{"formula": "aqueous-phase OH⁻ + Ge(OGeH₃)₂(GeH₃)-GeH₃ step cleaving the Ge-Ge bond (cluster representation of germanium with native oxide)", "case": "3 further explicit waters, etchant at 1 mol/L, associative path", "xc": "PBE0-D3(BJ)/SMD//B3LYP-D4", "remark": "this method missed its lab check; ωB97M-V's barriers for Ge and SiGe are far above those from measured etch rates", "activation free energy at 25 °C (largest rise from the reactants or any earlier minimum) [kJ/mol]": 71.8, "log10(k_Eyring/s⁻¹) per bond at 25 °C with 1 mol/L etchant": 0.2}
{"formula": "gas-phase oxidative addition of CH₃OH to [Ir(acac)(cod)] to give [IrH(CH₃O)(acac)(cod)]", "case": "acac: acetylacetonate, cod: 1,5-cyclooctadiene", "xc": "ωB97X-D3(BJ)", "atomic charge of Ir in the first reactant from Hirshfeld population analysis [e]": 0.20, "reacting O-H bond distance in reactant 2 [angstrom]": 0.96, "BO_Mayer(O–H) of the reacting bond in reactant 2": 0.98, "Hirshfeld charge on O in the second reactant [e]": -0.26}